First-principles data

diamond-cubic Ge, substitutional Bi impurity adjacent to a substitutional S impurity (Bi_Ge–S_Ge), total spin moment of 0 μB in the +1 charge state and 1 μB in the 0 charge state by HISS (remark: it has rearranged away from the named sites; one charge is never the lowest (negative U); such values missed their lab check) => vertical optical ionization energy, electron to the conduction band, initial charge state 0 0.54 eV, vertical emission energy for radiative hole capture at charge state 0 0.52 eV
α-quartz SiO2, Ge on the Si site adjacent to an interstitial Na atom (Ge_Si–Na_i), net magnetization 0 μB (q = +1), 1 μB (q = 0), metastable geometry for q = +1 by HSE06 (remark: one charge is never the lowest (negative U); such energies were too low in their lab check) => vertical optical ionization energy, electron to the conduction band, initial charge state 0 4.97 eV, vertical emission energy for radiative hole capture at charge state 0 2.85 eV
monoclinic ZrO2 (space group P21/c), Nb on Zr's site, net spin 1 μB at charge 0 and 2 μB at charge -1 by r²SCAN (remark: such energies were too low in their lab check) => vertical optical ionization energy, electron to the conduction band, initial charge state -1 1.19 eV
β-Si3N4, O on the N site adjacent to an interstitial O atom (O_N–O_i), N site surrounded by 3 Si atoms averaging 1.74 Å away, m_tot(q = -2) = 1 μB, m_tot(q = -3) = 0 μB by DD-r²SCAN (remark: one charge is never the lowest (negative U); such values missed their lab check) => vertical optical ionization energy, electron to the conduction band, initial charge state -3 3.59 eV, vertical emission energy for radiative hole capture at charge state -3 3.36 eV
rutile SnO2 (space group P42/mnm), C on O's site, net spin 1 μB at charge +3 and 0 μB at charge +2 by DD-r²SCAN (remark: it has rearranged away from the named sites; the same atoms are lower as another defect; such values missed their lab check) => vertical optical ionization energy, electron to the conduction band, initial charge state +2 3.74 eV, vertical emission energy for radiative hole capture at charge state +2 0.25 eV
anatase TiO2 (space group #141), Cu on the Ti site (Cu_Ti), total spin moment of 3 μB in the 0 charge state and 2 μB in the -1 charge state by DD-r²SCAN (remark: the same atoms are lower as another defect; the host also self-traps holes; such values missed their lab check) => E_abs for hole photoemission to the valence band from q = 0 (vertical) 2.14 eV
c-Si, substitutional N impurity adjacent to an interstitial O atom (N_Si–O_i), total spin moment of 1 μB in the 0 charge state and 0 μB in the -1 charge state by DD-r²SCAN (remark: such values missed their lab check) => vertical optical ionization energy, electron to the conduction band, initial charge state -1 0.44 eV, vertical emission energy for radiative hole capture at charge state -1 0.71 eV
quartz-type GeO2, Mg on the Ge site (Mg_Ge), net magnetization 0 μB (q = 0), 1 μB (q = -1), metastable geometry for q = -1 by DD-r²SCAN (remark: it has rearranged away from the named sites; such values missed their lab check) => vertical optical ionization energy, electron to the conduction band, initial charge state -1 3.89 eV, vertical emission energy for radiative hole capture at charge state -1 3.94 eV
HfZrO4 (space group Pc), vacancy of O next to interstitial H, on the O site with 2 Hf + 2 Zr neighbours at a mean 2.19 Å, net spin 1 μB at charge 0 and 0 μB at charge -1, in a metastable form at charge 0 by HSE06 (remark: one charge is never the lowest (negative U); such energies were too low in their lab check) => vertical optical ionization energy, electron to the conduction band, initial charge state -1 1.94 eV
CaF2 (space group #225), F vacancy (V_F), total spin moment of 1 μB in the 0 charge state and 0 μB in the -1 charge state by HSE06 (remark: such energies were too low in their lab check) => vertical optical ionization energy, electron to the conduction band, initial charge state -1 2.18 eV, vertical emission energy for radiative hole capture at charge state -1 7.26 eV
cubic Y2O3, Sb on the Y site (Sb_Y), Y sublattice position coordinated by 6 O atoms, mean separation 2.28 Å, total spin magnetization 0 μB (charge state 0), 1 μB (charge state -1), metastable state of the -1 defect by r²SCAN (remark: one charge is never the lowest (negative U); such energies were too low in their lab check) => vertical optical ionization energy, electron to the conduction band, initial charge state -1 2.31 eV
tetragonal SrTiO3 (space group I4/mcm), Tc on Ti's site, net spin 3 μB at charge 0 and 2 μB at charge -1 by HISS (remark: depends on the cell's size; may include a distortion of the host itself; such values missed their lab check) => vertical optical ionization energy, electron to the conduction band, initial charge state -1 1.11 eV, vertical emission energy for radiative hole capture at charge state -1 2.95 eV